Calculated properties

gaseous AlMe3(OMe2), name: (dimethyl ether)trimethylaluminium by G0W0@ωB97X-D3(BJ)//ωB97X-D3(BJ) (remark: not checked against measurements) → binding energy of the occupied level numbered 14 from the HOMO, degenerate sets counted once 24.7 eV, binding energy of the occupied level numbered 15 from the HOMO, degenerate sets counted once 33.6 eV
gaseous GaMe2(iBu), name: isobutyldimethylgallium by G0W0@ωB97X-D3(BJ)//ωB97X-D3(BJ) (remark: not checked against measurements) → binding energy of the occupied level numbered 14 from the HOMO, degenerate sets counted once 21.9 eV, binding energy of the occupied level numbered 15 from the HOMO, degenerate sets counted once 22.2 eV, binding energy of the occupied level numbered 16 from the HOMO, degenerate sets counted once 25.2 eV, binding energy of the occupied level numbered 17 from the HOMO, degenerate sets counted once 25.3 eV
gaseous Ga(SiCl3)Cl2, name: dichloro(trichlorosilyl)gallium by G0W0@ωB97X-D3(BJ)//ωB97X-D3(BJ) (remark: not checked against measurements) → binding energy of the occupied level numbered 14 from the HOMO, degenerate sets counted once 27.0 eV, binding energy of the occupied level numbered 15 from the HOMO, degenerate sets counted once 27.8 eV, binding energy of the occupied level numbered 16 from the HOMO, degenerate sets counted once 27.8 eV
gaseous Zn(NHMe)2, name: bis(methylamido)zinc by G0W0@ωB97X-D3(BJ)//ωB97X-D3(BJ) (remark: not checked against measurements) → binding energy of the occupied level numbered 14 from the HOMO, degenerate sets counted once 26.4 eV
gaseous AlMe2(NSi2H6), name: (disilylamido)dimethylaluminium by G0W0@ωB97X-D3(BJ)//ωB97X-D3(BJ) (remark: not checked against measurements) → binding energy of the occupied level numbered 14 from the HOMO, degenerate sets counted once 25.3 eV
gaseous Zn(NHtBu)2, name: bis(tert-butylamido)zinc by G0W0@ωB97X-D3(BJ)//ωB97X-D3(BJ) (remark: not checked against measurements) → binding energy of the occupied level numbered 14 from the HOMO, degenerate sets counted once 15.1 eV, binding energy of the occupied level numbered 15 from the HOMO, degenerate sets counted once 15.5 eV, binding energy of the occupied level numbered 16 from the HOMO, degenerate sets counted once 15.7 eV, binding energy of the occupied level numbered 17 from the HOMO, degenerate sets counted once 16.6 eV, binding energy of the occupied level numbered 18 from the HOMO, degenerate sets counted once 16.6 eV, binding energy of the occupied level numbered 19 from the HOMO, degenerate sets counted once 16.9 eV